DFT results

When Y2PoTe in P4/mmm is calculated with DFT-PBEsol, the B_0 is 64 GPa.